Simulation summary

amorphous SiO₂ with 4.1×10¹⁴ OH/cm², HfCl4 adsorbed on a full inhibitor layer of phenylphosphonic acid (bound by PhPO3H2 + OH* → PC6H6O3* + H2O; 3.4 per nm²), less one molecule per cell,, surface cell area 1.45 nm² | transition-state theory on r2SCAN+rVV10 (remark: not checked against measurements; one patch of a glass that a learned potential made; the slab has a lower form; with estimated vibrations) | Arrhenius activation energy Ea,des for desorption of the intact molecule, T = 250 °C: 1.87 eV | log10(ν_des / s⁻¹) for desorption of the intact molecule at 250 °C: 18.0 | log10(k_des/s⁻¹) for molecular desorption at 150 °C: -4.3 | log10(k_des/s⁻¹) for molecular desorption at 250 °C: -0.1 | log10(k_des/s⁻¹) for molecular desorption at 350 °C: 2.8
bare TiSi₂ (C54) (001), MoCl5 adsorbed on a full inhibitor layer of ethanol (bound by EtOH → C2H5O* + H*; 5.1 per nm²), less one molecule per cell,, surface cell area 1.57 nm² | transition-state theory on r2SCAN+rVV10 (remark: not checked against measurements; the slab has a lower form; with estimated vibrations) | Arrhenius activation energy Ea,des for desorption of the intact molecule, T = 400 °C: 2.48 eV | log10(ν_des / s⁻¹) for desorption of the intact molecule at 400 °C: 19.4 | log10(k_des/s⁻¹) for molecular desorption at 250 °C: -4.6 | log10(k_des/s⁻¹) for molecular desorption at 400 °C: 0.8 | log10(k_des/s⁻¹) for molecular desorption at 550 °C: 4.2
Ge(100)-(2×1) with two H per dimer, one on each dimer atom, bis(ethylcyclopentadienyl)ruthenium adsorbed, surface cell area 1.28 nm² | transition-state theory on optB88-vdW//r2SCAN+rVV10 (remark: not checked against measurements) | Arrhenius activation energy Ea,des for desorption of the intact molecule, T = 250 °C: 0.76 eV | log10(k_des/s⁻¹) for molecular desorption at 150 °C: 8.3 | log10(k_des/s⁻¹) for molecular desorption at 250 °C: 10.0 | log10(k_des/s⁻¹) for molecular desorption at 350 °C: 11.2 | log10(k_des/s⁻¹) for molecular desorption at 450 °C: 12.0
bare Mo(110), (cyclopentadienyl)indium adsorbed on a full inhibitor layer of aniline (bound by aniline → C6H6N* + ½ H2; 2.6 per nm²), less one molecule per cell,, 1.54 nm² cell | transition-state theory on optB88-vdW//r2SCAN+rVV10 (remark: not checked against measurements; with estimated vibrations) | Arrhenius activation energy Ea,des for desorption of the intact molecule, T = 250 °C: 1.68 eV | log10(k_des/s⁻¹) for molecular desorption at 150 °C: -2.5 | log10(k_des/s⁻¹) for molecular desorption at 250 °C: 1.3 | log10(k_des/s⁻¹) for molecular desorption at 350 °C: 3.9
bare Ir(111) surface, MoCl5 adsorbed on a full inhibitor layer of (dimethylamino)trimethylsilane (bound by SiMe3(NMe2) → SiC5H14N* + ½ H2; 1.9 per nm²), less one molecule per cell,, surface cell area 1.59 nm² | transition-state theory on optB88-vdW//r2SCAN+rVV10 (remark: not checked against measurements; with estimated vibrations) | Arrhenius activation energy Ea,des for desorption of the intact molecule, T = 400 °C: 3.59 eV | log10(k_des/s⁻¹) for molecular desorption at 250 °C: -15.5 | log10(k_des/s⁻¹) for molecular desorption at 400 °C: -7.8 | log10(k_des/s⁻¹) for molecular desorption at 550 °C: -2.9
amorphous Al₂O₃ with 7.2×10¹⁴ OH/cm², MoO2Cl2 adsorbed on a full inhibitor layer of pinacolborane (bound by HBpin + H* → BC6H12O2* + H2; 2.7 per nm²), surface cell area 1.11 nm² | transition-state theory on r2SCAN+rVV10 (remark: not checked against measurements; one patch of a glass that a learned potential made; the slab has a lower form; with estimated vibrations) | Arrhenius activation energy Ea,des for desorption of the intact molecule, T = 400 °C: 0.46 eV | log10(ν_des / s⁻¹) for desorption of the intact molecule at 400 °C: 16.4 | log10(k_des/s⁻¹) for molecular desorption at 250 °C: 12.0 | log10(k_des/s⁻¹) for molecular desorption at 400 °C: 13.0
pristine Si–Co–Si trilayer-terminated CoSi₂(111), MoO2Cl2 adsorbed on a full inhibitor layer of (dimethylamino)trimethylsilane (bound by SiMe3(NMe2) → SiC5H14N* + H*; 2.7 per nm²), less one molecule per cell,, surface cell area 1.10 nm² | transition-state theory on optB88-vdW//r2SCAN+rVV10 (remark: not checked against measurements; with estimated vibrations) | Arrhenius activation energy Ea,des for desorption of the intact molecule, T = 400 °C: 2.28 eV | log10(k_des/s⁻¹) for molecular desorption at 250 °C: -2.7 | log10(k_des/s⁻¹) for molecular desorption at 400 °C: 2.2 | log10(k_des/s⁻¹) for molecular desorption at 550 °C: 5.3
bare W(110) surface, tris(tert-butoxy)(hydroxy)silane adsorbed on a full inhibitor layer of aniline (bound by aniline → C6H6N* + ½ H2; 2.7 per nm²), less one molecule per cell,, surface cell area 1.48 nm² | transition-state theory on optB88-vdW//r2SCAN+rVV10 (remark: not checked against measurements; with estimated vibrations) | Arrhenius activation energy Ea,des for desorption of the intact molecule, T = 250 °C: 1.59 eV | log10(k_des/s⁻¹) for molecular desorption at 150 °C: 0.7 | log10(k_des/s⁻¹) for molecular desorption at 250 °C: 4.4 | log10(k_des/s⁻¹) for molecular desorption at 350 °C: 6.8
amorphous Si2N2O with 1.7 NH2, 3.4 OH and 3.4 NH per nm², bis(ethylbenzene)molybdenum adsorbed, 1.18 nm² cell | transition-state theory on r2SCAN+rVV10 (remark: not checked against measurements; one patch of a glass that a learned potential made; the slab has a lower form) | Arrhenius activation energy Ea,des for desorption of the intact molecule, T = 250 °C: 0.84 eV | log10(ν_des / s⁻¹) for desorption of the intact molecule at 250 °C: 18.0 | log10(k_des/s⁻¹) for molecular desorption at 150 °C: 7.9 | log10(k_des/s⁻¹) for molecular desorption at 250 °C: 9.9 | log10(k_des/s⁻¹) for molecular desorption at 350 °C: 11.2 | log10(k_des/s⁻¹) for molecular desorption at 450 °C: 12.1
bare Ta(110), HfCl4 adsorbed on a full inhibitor layer of aniline (bound by aniline → C6H6N* + ½ H2; 2.4 per nm²), less one molecule per cell,, 1.23 nm² cell | transition-state theory on optB88-vdW//r2SCAN+rVV10 (remark: not checked against measurements; with estimated vibrations) | Arrhenius activation energy Ea,des for desorption of the intact molecule, T = 250 °C: 2.96 eV | log10(k_des/s⁻¹) for molecular desorption at 150 °C: -17.4 | log10(k_des/s⁻¹) for molecular desorption at 250 °C: -10.6 | log10(k_des/s⁻¹) for molecular desorption at 350 °C: -6.0
bare Co(0001) surface, tris(acetylacetonato)ruthenium adsorbed, surface cell area 1.47 nm² | transition-state theory on optB88-vdW//r2SCAN+rVV10 (remark: not checked against measurements; crowded by its periodic images; the adsorbed molecule has a nearly broken bond) | Arrhenius activation energy Ea,des for desorption of the intact molecule, T = 250 °C: 2.39 eV | log10(k_des/s⁻¹) for molecular desorption at 150 °C: -6.6 | log10(k_des/s⁻¹) for molecular desorption at 250 °C: -1.1 | log10(k_des/s⁻¹) for molecular desorption at 350 °C: 2.6 | log10(k_des/s⁻¹) for molecular desorption at 450 °C: 5.2
amorphous HfO2 with 6.7 OH per nm², MoO2Cl2 adsorbed on a full inhibitor layer of 3-hexyne (bound by hexyne + H* → C6H11*; 2.5 per nm²), less one molecule per cell,, 1.19 nm² cell | transition-state theory on rev-vdW-DF2//r2SCAN+rVV10 (remark: not checked against measurements; one patch of a glass that a learned potential made; with estimated vibrations) | Arrhenius activation energy Ea,des for desorption of the intact molecule, T = 400 °C: 0.70 eV | log10(k_des/s⁻¹) for molecular desorption at 250 °C: 11.1 | log10(k_des/s⁻¹) for molecular desorption at 400 °C: 12.7
bare (100) face of TiN, tricarbonyl(trimethylenemethane)ruthenium adsorbed on a full inhibitor layer of CF3C2H4SH (bound by CF3C2H4SH → C3H4SF3* + ½ H2; 5.6 per nm²), less one molecule per cell,, surface cell area 1.78 nm² | transition-state theory on optB88-vdW//r2SCAN+rVV10 (remark: not checked against measurements; its electronic state is in doubt; with estimated vibrations) | Arrhenius activation energy Ea,des for desorption of the intact molecule, T = 250 °C: 0.66 eV | log10(k_des/s⁻¹) for molecular desorption at 150 °C: 9.6 | log10(k_des/s⁻¹) for molecular desorption at 250 °C: 11.2 | log10(k_des/s⁻¹) for molecular desorption at 350 °C: 12.2
bare Ru(0001), Si(NCO)4 adsorbed on a full inhibitor layer of (dimethylamino)trimethylsilane (bound by SiMe3(NMe2) → SiC5H14N* + ½ H2; 1.9 per nm²), less one molecule per cell,, 1.57 nm² cell | transition-state theory on optB88-vdW//r2SCAN+rVV10 (remark: not checked against measurements; with estimated vibrations) | Arrhenius activation energy Ea,des for desorption of the intact molecule, T = 250 °C: 3.43 eV | log10(k_des/s⁻¹) for molecular desorption at 150 °C: -18.0 | log10(k_des/s⁻¹) for molecular desorption at 250 °C: -10.1 | log10(k_des/s⁻¹) for molecular desorption at 350 °C: -4.8
disordered RuO2 layer on Ru(0001), with 3.8 OH per nm² (a model of ruthenium's native oxide), carrying the product of O-H* + MoO2Br2 → O-MoO2Br* + HBr, H2 adsorbed, 1.57 nm² cell | transition-state theory on optB88-vdW//r2SCAN+rVV10 (remark: not checked against measurements; its electronic state is in doubt; one patch of a glass that a learned potential made) | Arrhenius activation energy Ea,des for desorption of the intact molecule, T = 250 °C: 0.02 eV | log10(k_des/s⁻¹) for molecular desorption at 150 °C: 12.5 | log10(k_des/s⁻¹) for molecular desorption at 250 °C: 12.6 | log10(k_des/s⁻¹) for molecular desorption at 350 °C: 12.6 | log10(k_des/s⁻¹) for molecular desorption at 450 °C: 12.6
amorphous MoO₃ with 4.1 OH/nm² (model of the native oxide on Mo), tricarbonyl(trimethylenemethane)ruthenium adsorbed on a full inhibitor layer of butanethiol (bound by BuSH + OH* → C4H9S* + H2O; 4.1 per nm²), less one molecule per cell,, surface cell area 1.46 nm² | transition-state theory on rev-vdW-DF2//r2SCAN+rVV10 (remark: not checked against measurements; one patch of a glass that a learned potential made; with estimated vibrations) | Arrhenius activation energy Ea,des for desorption of the intact molecule, T = 250 °C: 0.59 eV | log10(k_des/s⁻¹) for molecular desorption at 150 °C: 10.6 | log10(k_des/s⁻¹) for molecular desorption at 250 °C: 11.9 | log10(k_des/s⁻¹) for molecular desorption at 350 °C: 12.8